Computed values

We ran PBE+D3(BJ) on In_Ti in TiSnSe4 (space group P-3m1) (substitution level 1/4) and found that its density of states within about 0.4 eV of the Fermi level is 0.262 states/eV per atom.

When CoNiSi4 (space group P4/nmm) is calculated with r²SCAN, the density of states within about 0.4 eV of the Fermi level is 0.174 states/eV per atom.

We ran r²SCAN on ordered Nb0.5Ta0.5S1.5Se0.5 (space group Pm) (remark: doubtful) and found that its density of states within about 0.4 eV of the Fermi level is 0.614 states/eV per atom.

When Re2C (space group P6_3/mmc) is calculated with r²SCAN+D3(BJ), the density of states within about 0.4 eV of the Fermi level is 0.246 states/eV per atom.

We ran r²SCAN+SOC on neutral V_N (next to 3 Mo and 3 Ta) in WMo2TaN4 (space group P-6m2) (simulation box of 32 atoms) and found that its density of states within about 0.4 eV of the Fermi level is 0.364 states/eV per atom.

We ran r²SCAN on Ti3W3Sb2 (space group R32) and found that its density of states within about 0.4 eV of the Fermi level is 0.489 states/eV per atom.

We ran PW91 on CoNi2Si6 (space group Immm) and found that its density of states within about 0.4 eV of the Fermi level is 0.198 states/eV per atom.

When Au substituting for Pt in IrPt (space group Pmmn) (1 in 16) is calculated with LAK, the density of states within about 0.4 eV of the Fermi level is 1.167 states/eV per atom.